Simulation summary

* Ca3Y2Sb4 (P21/c): r²SCAN calculated band gap 0.25 eV
* RuSbTe4 (P2/m): r2SCAN+rVV10 V/N 27.4 Å3/atom
* VBi3 (Cmce), double counting: fixed, bands: r2scan, kelvin: 600: r2SCAN+DMFT at 600 K with a fixed double counting, paramagnetic charge gap of the paramagnetic DMFT solution 0.0 eV, DMFT mass renormalization 1.45, linear specific-heat coefficient γ (DMFT, per f.u.) 6.7 mJ/(mol K²), maximum single-axis long-lived local moment of the paramagnetic phase from DMFT 0.78 μ_B, largest single-axis instantaneous local moment from dynamical mean-field theory 2.14 μ_B
* Zn5N3 (P-3m1): r²SCAN formation enthalpy -0.01 eV/atom
* V3Co2Ru6Zn (P-3m1): r²SCAN (remark: the magnetic order is undecided) net spin moment 0.00 μB/atom
* Be7B2C3 (P63mc), (0001) surface: r²SCAN (remark: may be polar) surface formation energy 0.89 J/m^2
* MnCoSn4 (P4/mcc): r²SCAN calculated density 8.17 g cm⁻³, energy above the convex hull of competing phases 126 meV per atom, crystal binding energy relative to isolated atoms 3.44 eV/atom, DOS(EF) 0.40 per eV per atom
* Cs2K2PtC2I2 (C2/m): r2SCAN+rVV10 calculated density 4.13 g cm⁻³, energy above the convex hull of competing phases 80 meV per atom, crystal binding energy relative to isolated atoms 3.89 eV/atom
* NiPd6InTe (C2/m), double counting: fixed, bands: pbesol, kelvin: 600: PBEsol+DMFT at 600 K with a fixed double counting, paramagnetic charge gap of the paramagnetic DMFT solution 0.0 eV, maximum single-axis long-lived local moment of the paramagnetic phase from DMFT 0.88 μ_B, largest single-axis instantaneous local moment from dynamical mean-field theory 1.06 μ_B
* K3BaNb4O12 (Im-3m): r²SCAN calculated density 5.21 g cm⁻³, energy above the convex hull of competing phases 0 meV per atom, crystal binding energy relative to isolated atoms 6.10 eV/atom, DOS(EF) 0.15 per eV per atom
* LuZrO3F (P21): r²SCAN bulk elastic modulus 161 GPa
* Pd2HfTaSe6 (Cm), without spin polarization: r2SCAN+rVV10 formation enthalpy -0.83 eV/atom
* MnFeN (P31m): LDA (remark: the magnetic order is undecided) net spin moment 0.50 μB/atom
* SrV3In5 (P-1): r²SCAN calculated density 6.27 g cm⁻³, energy above the convex hull of competing phases 54 meV per atom, crystal binding energy relative to isolated atoms 3.29 eV/atom, DOS(EF) 0.49 per eV per atom
* Mn2VSbTe2 (Cmcm): r2SCAN+rVV10 net spin moment 0.00 μB/atom
* Mn2Au2Te (P4/nmm): r2SCAN+rVV10 calculated band gap 0.00 eV
* YMn2O4 (R3m): r²SCAN net spin moment 0.00 μB/atom
* ScNiAg3Bi3 (I4/mmm): r2SCAN+rVV10 formation enthalpy -0.05 eV/atom
* Hf2ON2 (Immm): evGW0 from r2SCAN Eg^dir (evGW₀) 2.20 eV
* BiNbO4 (C2221): r²SCAN G-modulus 21 GPa, Young's modulus (Y) 49 GPa
* BaMgGe (P4/nmm), (001) surface: r²SCAN surface formation energy 0.29 J/m^2
* Cu2Al2O5 (P-1): r²SCAN V/N 9.8 Å3/atom
* PtSc2S4 (R-3m): r2SCAN+rVV10 V/N 20.2 Å3/atom
* AuGaSiO5 (Cmcm): r²SCAN calculated density 6.01 g cm⁻³, energy above the convex hull of competing phases 107 meV per atom, crystal binding energy relative to isolated atoms 4.87 eV/atom
* HfRu5Cu2 (I4/mmm): r²SCAN V/N 14.0 Å3/atom
* Pt3AgO (P2/m): r²SCAN (remark: the magnetic order is undecided) net spin moment 0.14 μB/atom
* Hf2Ni9Sn (P-3m1), (10-11) surface, no spin: PBEsol surface formation energy 2.34 J/m^2
* Zr2Zn (I4/mmm): r²SCAN formation enthalpy -0.20 eV/atom
* ZrB4 (P4/mbm): r²SCAN V/N 9.4 Å3/atom
* In2RuO6 (Pbcn): r²SCAN net spin moment 0.00 μB/atom
* Ni5Fe6TiO16 (P2/m): r²SCAN bulk elastic modulus 199 GPa
* Ge3As6S (P21/m): r2SCAN+rVV10 net spin moment 0.00 μB/atom